Compound & Space group & Case & Method & Result \\
\hline
KMgSb & P4/nmm, #129 & - & PW91 & average electron effective mass 0.28 m_e \\
VTiSi2 & Cmmm & - & DFT-PBEsol & mean atomic volume 13 Å^3/atom \\
HfTaC$_2$ & P4/mmm, #123 & - & DFT-r2SCAN & formation energy -1.0 eV/atom \\
delafossite AgTaN$_2$ & R$\bar{3}$m, #166 & (0001) plane strained biaxially by +2% & DFT-r2SCAN & m$_h$* (harmonic average over directions) 0.342 m_e; energy difference ΔE with respect to the unstrained lattice 13.04 meV per atom; mean biaxial stress (tension positive) 7.747 GPa \\